Computed values

beta-tantalum metal [P4$_2$/mnm, tetragonal], dilute-limit Ni incorporation | r2SCAN | heat of solution of Ni on Ta's site -0.31 eV | heat of solution of Ni on Ta's site at saturation 0.43 eV | change of volume by one atom of Ni on Ta's site -9.0 Å³